1. Na2PbF6 [R-3]: r2SCAN+rVV10 cell volume per atom 14.4 Å^3/atom
2. Hf2BBi2 [P-3m1, No. 164]: the learned potential PET-MAD, at its own relaxed structure and not DFT's MLIP-relaxed volume 24.05 Å^3/atom, E_f (MLIP energies, MLIP-relaxed geometries) -0.416 eV per atom, ΔE_MLIP vs. competing phases (all phases MLIP-relaxed) 67 meV/atom
3. CsTa3Se6 [P31m, No. 157]: DFT-PBE formation energy -0.88 eV per atom
4. TlLuS2 [P63/mmc, No. 194]: the study of doping limits (r2SCAN+rVV10, against HSE06's band edges) Fermi-level limit for hole doping, measured upward from the top of the valence band -1.18 eV, n-type doping limit below the conduction band minimum 0.31 eV
5. Y2Ru2Al [Immm]: DFT-r2SCAN density 6.74 g/cm^3, cohesive energy 5.39 eV per atom, D(EF) 0.705 per eV per atom
6. ATS-type BPO4 with Ge and a proton: PBE-D4 E_bind(NH3) 142 kJ/mol, E_bind(H2O) 72.2 kJ/mol, E_bind(PH3) 63.5 kJ/mol, Df 5.1 Å
7. TiC/HfO2 (2.1 nm)/SiO2 (0.7 nm) gate stack with 3 C in the oxygen plane and 3 Hf plus 1 Ta in the contact plane: Tsu-Esaki tunnelling with the PBEsol/HSE06 barrier and PBEsol band mass log10 of the gate leakage current density -5.76 A/cm²
8. IrB3S3 [Cmc21, No. 36]: DFT-r2SCAN modulus of rigidity (G) 139 GPa, Young modulus 327 GPa
9. Mg2(PO4)(OH) [Pnma, No. 62]: evGW0 from r2SCAN Eg^dir (evGW₀) 9.20 eV
10. Li4OI2 [I4/mmm, No. 139]: DFT-r2SCAN r2SCAN-calculated ε_inf 3.72
11. Rh3In4Ge3 [R-3m, No. 166]: DFT-r2SCAN cell volume per atom 18.8 Å^3/atom
12. KLuSnO4 [Pmc21, No. 26]: r2SCAN+rVV10 cell volume per atom 13.5 Å^3/atom